DFT results

[rev-vdW-DF2] Pb5SnSe6 [Amm2, no. 38], 2D sheet, 1 layer thick: cleavage energy Ecl = 0.4 J m-2